a free-standing (111) film of 5 cation layers cut from monoclinic (P21/c) Hf0.5Zr0.5O2 (Hf and Zr in alternate planes, with 4 H2O taken up on each face per 49 Å² cell) was studied in r2SCAN+rVV10 (remark: the same calculation in HSE06 missed its lab check; sensitive to the arrangement of H; the k-mesh can miss a band edge), where its ionisation energy (from the bulk band edge, face with the higher vacuum level) equals 6.41 eV and its ionisation energy (from the bulk band edge, face with the lower vacuum level) equals 6.29 eV. an unsupported (001) thin film of β-phase (C2/m) Ga2O3 with a thickness of 6 cation layers (+2% biaxially strained bare slab, indexed to a 12.2 × 3.0 × 5.8 Å cell) was studied in one-shot HSE06 on r2SCAN+rVV10 orbitals and geometries (remark: not checked against measurements; the k-mesh can miss a band edge), where its ionisation energy (mean of both faces) equals 9.03 eV, its electron affinity (mean of both faces) equals 5.92 eV and its computed band gap (counting any surface states) equals 3.11 eV. Within r2SCAN+rVV10, an isolated slab with 6 metal-atom layers built from bulk P42/nmc HfO2 in the (110) orientation (clean surfaces, (1×2) surface unit cell, relaxed under symmetry constraints, indices of the 3.6 × 3.6 × 5.2 Å bulk cell) (remark: not checked against measurements; keeps its phase only while its symmetry is held; the k-mesh can miss a band edge) is found to have an ionisation energy (mean of both faces) of 8.10 eV, an electron affinity (mean of both faces) of 3.85 eV and a computed band gap (counting any surface states) of 4.25 eV. a free-standing (100) slab of antipolar orthorhombic (Pbca) ZrO2 with 6 cation layers (1 O removed from each face of the 27 Å² slab cell with 2 F added for each one, indexed using cell edges of 10.1, 5.3 and 5.1 Å) was studied in HSE06 on r2SCAN+rVV10 geometries (remark: not checked against measurements; the k-mesh can miss a band edge), where its ionisation energy (mean of both faces) equals 9.80 eV, its electron affinity (mean of both faces) equals 4.28 eV and its computed band gap (counting any surface states) equals 5.52 eV. a free-standing (100) film of 2 cation layers cut from rutile (P42/mnm) TiO2 (bare) was studied in HSE06 on r2SCAN+rVV10 geometries (remark: not checked against measurements; the film left that phase as it relaxed, and what it became depends on the search; the k-mesh can miss a band edge), where its ionisation energy (mean of both faces) equals 9.85 eV, its electron affinity (mean of both faces) equals 4.69 eV and its computed band gap (counting any surface states) equals 5.16 eV. Within one-shot HSE06 on r2SCAN+rVV10 orbitals and geometries, an isolated slab with 6 metal-atom layers built from bulk P42/nmc ZrO2 in the (101) orientation (3.6 × 3.6 × 5.2 Å cell setting, bare surfaces, 2 Zr replaced by Al in the 2nd cation layer and 1 O removed from the slab per 45 Å² cell) (remark: not checked against measurements; the k-mesh can miss a band edge) is found to have an ionisation energy (face near the dopants) of 7.12 eV, an ionisation energy (far face) of 7.89 eV, an electron affinity (face near the dopants) of 2.34 eV, an electron affinity (far face) of 3.11 eV and a computed band gap (counting any surface states) of 4.78 eV. an isolated slab with 6 metal-atom layers built from bulk P42/nmc HfO2 in the (101) orientation (indexed with a = 3.6 Å, b = 3.6 Å, c = 5.2 Å, clean slab, 2 Hf replaced by In in the middle layers, with 1 O vacancy, per 45 Å² cell) was studied in one-shot HSE06 on r2SCAN+rVV10 orbitals and geometries (remark: not checked against measurements; the doped film is only metastable; the k-mesh can miss a band edge), where its ionisation energy (face with the higher vacuum level) equals 7.90 eV, its ionisation energy (face with the lower vacuum level) equals 7.23 eV, its electron affinity (face with the higher vacuum level) equals 3.17 eV, its electron affinity (face with the lower vacuum level) equals 2.50 eV and its computed band gap (counting any surface states) equals 4.73 eV. Within HSE06 on r2SCAN+rVV10 geometries, a free-standing (100) film of 6 cation layers cut from cubic (fluorite, Fm-3m) CeO2 (with 1 NH3 taken up on each face per 29 Å² cell) (remark: not checked against measurements; sensitive to the arrangement of H; the k-mesh can miss a band edge) is found to have an ionisation energy (mean of both faces) of 6.39 eV, an electron affinity (mean of both faces) of 3.57 eV and a computed band gap (counting any surface states) of 2.82 eV. Within r2SCAN+rVV10, a free-standing rock-salt (Fm-3m) MgO(110) slab with 10 cation layers (2×2 cell, with 1 × (O replaced by 2 Cl) on each face per 50 Å² cell) (remark: the same calculation in HSE06 missed its lab check; the k-mesh can miss a band edge) is found to have an ionisation energy (from the bulk band edge, mean of both faces) of 7.08 eV. a wurtzite ZnO (0001) slab model (space group P63mc, 4 cation layers, no substrate) (2×2 slab, F⁻ on the positive side and H⁺ on the negative side, each at a coverage of 2 per 36 Å²) was studied in one-shot HSE06 on r2SCAN+rVV10 orbitals and geometries (remark: not checked against measurements; sensitive to the arrangement of H; the k-mesh can miss a band edge), where its ionisation energy (polarization's positive face) equals 7.91 eV, its ionisation energy (polarization's negative face) equals 6.04 eV, its electron affinity (polarization's positive face) equals 4.93 eV, its electron affinity (polarization's negative face) equals 3.06 eV and its computed band gap (counting any surface states) equals 2.97 eV. Within one-shot HSE06 on r2SCAN+rVV10 orbitals and geometries, a free-standing (10-10) film of 4 cation layers cut from wurtzite (P63mc) AlN (bare) (remark: this method missed its lab check; the k-mesh can miss a band edge) is found to have an ionisation energy (from the bulk band edge, mean of both faces) of 6.86 eV. a free-standing SnO2(100) thin film (rutile, P42/mnm, 5 cation layers) (before adsorption) was studied in r2SCAN+rVV10 (remark: the same calculation in HSE06 missed its lab check; the k-mesh can miss a band edge), where its ionisation energy (from the bulk band edge, mean of both faces) equals 8.38 eV.